[r²SCAN] MgYZn in P-62m: DOS near EF (about ±0.4 eV) = 0.665 states/eV per atom
[PBEsol+D3(BJ)] Al2BaS2Se2 in Cccm, neutral Se vacancy defect, 42-atom simulation cell, with respect to the elemental phases (remark: doubtful: it includes the strain energy of another functional's geometry): defect formation energy = 3.47 eV
[LDA] Hf3PtS8 in P2/m: theoretical lowest direct bandgap = 1.086 eV
[HSE06] Ti2PdN in R-3m, (11-20) surface, 7.3 Å film (remark: doubtful: it includes the strain energy of another functional's geometry): E_surf = 2.12 J/m2
[LDA] Br6GeTlY, (11-20) film, ca. 14 Å thick, in the ordered crystal's own setting, outermost Br sites occupied by I: theoretical lowest direct bandgap = 2.983 eV
[r²SCAN] Sn2MnTe4 in C2/m, (100) surface, 6.8 Å film: magnetic moment per atom = 0.50 Bohr magnetons per atom
[HSE06] Pd3Se4 in I41/amd: DOS near EF (about ±0.4 eV) = 0.338 states/eV per atom
[PBEsol] L21 InMnNi2, (110) surface plane, thickness t = 4.2 Å: theoretical bandgap energy = 0.00 eV
[HSE06] Mn3SiTi2 in P63/mmc, neutral Si vacancy defect, 36-atom simulation cell, with respect to the elemental phases (remark: doubtful: it includes the strain energy of another functional's geometry): defect formation energy = 3.94 eV
[PBEsol] CoCuScSn in F-43m, Fe on the Cu site, on 1 of 8 sublattice sites: DOS near EF (about ±0.4 eV) = 0.682 states/eV per atom
[r²SCAN] AlNbO4 in P2/c, Zn substituting for Al, 1 in 8: length of lattice vector a = 4.556 Å, unit-cell edge length b = 5.488 Å, unit-cell edge length c = 4.887 Å, mean distance between the dopant and its 6 nearest neighbours = 2.043 Å, volumetric strain based on volume per atom = 1.436 %
[PBEsol] Mo3Si3Ti2 in Ibam: E_f = -0.67 eV atom⁻¹
[r2SCAN+rVV10] MgNNiRh2 in P4/mmm, neutral Mg vacancy defect, 30-atom simulation cell: DOS near EF (about ±0.4 eV) = 0.713 states/eV per atom
[MEAM (force field)] MnNi2 in I41/amd, (001) surface, 10.8 Å film: E_surf = 1.79 J/m2
[PBEsol] C2N3Ti2W3 in P3m1, neutral W vacancy defect (site 2 of 3), 40-atom simulation cell, with respect to the elemental phases: defect formation energy = 4.20 eV
[PBEsol] K2NiF4-type Ba2O4Sn, Pb on the Sn site, on 1 of 5 sublattice sites: energy of substitution = 2.74 eV